DFT results

Formula  Case  Method  Remark  Result
isolated neutral Sc–Pd atom pair  lowest-energy electronic solution found, classical scattering integral over the repulsive part of the pair potential, energy as ECM  scalar-relativistic MP2  not checked against measurements; far from CCSD(T), as second order isn't enough  transport cross section at 100 eV 3.80 Å²; transport cross section at 300 eV 2.42 Å²; transport cross section at 1000 eV 1.36 Å²; transport cross section at 3000 eV 0.689 Å²
isolated neutral Mg–Ar atom pair  lowest-energy electronic solution found, classical scattering integral over the repulsive part of the pair potential, energy as ECM  scalar-relativistic Hartree-Fock  not checked against measurements  transport cross section at 100 eV 3.15 Å²; transport cross section at 300 eV 1.58 Å²; transport cross section at 1000 eV 0.709 Å²; transport cross section at 3000 eV 0.288 Å²
isolated neutral Mn–Bi atom pair  lowest-energy electronic solution found, classical scattering integral over the repulsive part of the pair potential, energy as ECM  scalar-relativistic ωB97M-V  not checked against measurements  transport cross section at 100 eV 4.97 Å²; transport cross section at 300 eV 3.09 Å²; transport cross section at 1000 eV 1.68 Å²; transport cross section at 3000 eV 0.915 Å²
an isolated pair of neutral Fe and Xe atoms  lowest electronic state found, classical scattering by the repulsive part of the potential, by centre-of-mass energy  scalar-relativistic LDA  not checked against measurements  transport cross section at 100 eV 4.42 Å²; transport cross section at 300 eV 2.78 Å²; transport cross section at 1000 eV 1.51 Å²; transport cross section at 3000 eV 0.796 Å²
isolated neutral H–Br atom pair  lowest-energy electronic solution found, classical scattering integral over the repulsive part of the pair potential, energy as ECM  scalar-relativistic ωB97M-V  not checked against measurements  transport cross section at 100 eV 0.922 Å²; transport cross section at 300 eV 0.405 Å²; transport cross section at 1000 eV 0.141 Å²; transport cross section at 3000 eV 0.0450 Å²
an isolated pair of neutral V and Tl atoms  lowest electronic state found, classical scattering by the repulsive part of the potential, by centre-of-mass energy  scalar-relativistic PBE0  not checked against measurements  transport cross section at 100 eV 4.81 Å²; transport cross section at 300 eV 2.94 Å²; transport cross section at 1000 eV 1.62 Å²; transport cross section at 3000 eV 0.873 Å²
isolated neutral S–Se atom pair  lowest-energy electronic solution found, classical scattering integral over the repulsive part of the pair potential, energy as ECM  scalar-relativistic LDA  not checked against measurements  transport cross section at 100 eV 3.61 Å²; transport cross section at 300 eV 2.11 Å²; transport cross section at 1000 eV 1.05 Å²; transport cross section at 3000 eV 0.498 Å²
isolated neutral Ar–Sr atom pair  lowest-energy electronic solution found, classical scattering integral over the repulsive part of the pair potential, energy as ECM  scalar-relativistic LDA  not checked against measurements  transport cross section at 100 eV 4.43 Å²; transport cross section at 300 eV 2.53 Å²; transport cross section at 1000 eV 1.20 Å²; transport cross section at 3000 eV 0.576 Å²
isolated neutral In–Te atom pair  lowest-energy electronic solution found, classical scattering integral over the repulsive part of the pair potential, energy as ECM  scalar-relativistic MP2  not checked against measurements  transport cross section at 100 eV 5.51 Å²; transport cross section at 300 eV 3.63 Å²
isolated neutral Li–Mo atom pair  lowest-energy electronic solution found, classical scattering integral over the repulsive part of the pair potential, energy as ECM  scalar-relativistic ωB97M-V  not checked against measurements  transport cross section at 100 eV 1.96 Å²; transport cross section at 300 eV 1.02 Å²; transport cross section at 1000 eV 0.441 Å²; transport cross section at 3000 eV 0.167 Å²
an isolated pair of neutral Ti and Fe atoms  lowest electronic state found, classical scattering by the repulsive part of the potential, by centre-of-mass energy  scalar-relativistic CCSD(T)  not checked against measurements; less sure, as one determinant describes the pair poorly  transport cross section at 100 eV 2.79 Å²; transport cross section at 300 eV 1.77 Å²; transport cross section at 1000 eV 0.989 Å²; transport cross section at 3000 eV 0.498 Å²
an isolated pair of neutral P and Ti atoms  lowest electronic state found, classical scattering by the repulsive part of the potential, by centre-of-mass energy  scalar-relativistic ωB97M-V  not checked against measurements  transport cross section at 100 eV 3.17 Å²; transport cross section at 300 eV 1.88 Å²; transport cross section at 1000 eV 0.850 Å²; transport cross section at 3000 eV 0.376 Å²